Simulation summary

Within r2SCAN, LaIrB [P21/c] is found to have a crystallographic density D_x of 9.83 g/cm^3, a cohesive energy (E_coh) of 6.55 eV atom⁻¹ and an electronic density of states at the Fermi level N(E_F) of 0.253 per eV per atom.

Within r2SCAN+rVV10, the (010) facet of Au2SbAsTe2 [P1] is found to have a γ_surf of 0.28 J/m^2.

Within r2SCAN+rVV10, ZnGaAl2 [P4/mmm] is found to have a shear elastic modulus of 22 GPa and a Young's modulus (Y) of 61 GPa.

Within r2SCAN+U, Li4Fe2Cr3V3O16 [Cm] is found to have a shear elastic modulus of 63 GPa and a Young's modulus (Y) of 164 GPa.

Within r2SCAN, the (01-15) surface of Cu9Zn5 [R-3m] is found to have a γ_surf of 1.36 J/m^2.

Hg2TeF5 [Cm] (wavelength: 633, thickness: 10) was studied in r2SCAN, for the best-conducting or the mean polarisation, where its energy of the lowest-lying plasmon mode for the most conducting or the mean polarization equals 1.98 eV.

Within PBEsol, V6GaSi [Pm-3] is found to have a formation energy of -0.36 eV atom⁻¹.

Na3V5O12 [Ia-3d] was studied in r2SCAN+U, where its mean atomic volume equals 11.8 Å3/atom.

Within PBEsol, Pd2AgHg [I4/mmm] is found to have a net magnetic moment μ of 0.00 μB/atom.

Within r2SCAN, Cs5KTi2O7 [P-1] is found to have a crystallographic density D_x of 4.33 g/cm^3, an energy above the convex hull of competing phases of 4 meV per atom and a cohesive energy (E_coh) of 4.63 eV atom⁻¹.

Within PBEsol, Mg2Rh2B [I4/mmm] is found to have a bulk elastic modulus of 144 GPa.

Within r2SCAN+rVV10, GaAl3Sb4 [P-43m] is found to have a computed energy gap of 0.77 eV.

Within phonons alone in r2SCAN, at 300 K, ScMgAl2 [P42/mmc] is found to have an electron mean free path λ at 300 K (r2SCAN, with any SOC correction) of 17.8 nm and a r2SCAN electron-phonon resistivity at 300 K, SOC-corrected where applicable of 10.08 uOhm cm.

Cu2MoO4 [C2/c] (temperature: 900, bands: hse06, carriers: electrons, doping: 19) was studied in strained cells' stresses (r2SCAN+U), where its AMSET input longitudinal modulus equals 101 GPa.

Within r2SCAN+rVV10, MgZnSe2 [P-4m2] is found to have a r2SCAN phonon thermal conductivity in the a direction at 300 K from Boltzmann transport theory of 15.90 W/(m·K), a lattice contribution to the thermal conductivity along b at 300 K (Boltzmann transport, r2SCAN meta-GGA) of 15.90 W/(m·K), a lattice thermal conductivity along the c axis at 300 K (BTE, r2SCAN) of 13.97 W/(m·K), a Λ_50 at 300 K (phonon BTE, r2SCAN) of 108.6 nm, an average LTC at 300 K excluding isotope scattering, from r2SCAN Boltzmann transport calculations of 16.20 W/(m·K) and a Γ_4ph/Γ_total of heat-carrying phonons at 300 K (r2SCAN, BTE) of 18.0 %.

Rb2CdSiTe2Se2 [Fmm2] was studied in r2SCANh (remark: without LO-TO splitting), where its highest phonon wavenumber at q = 0 (without LO–TO splitting) equals 400 cm^-1.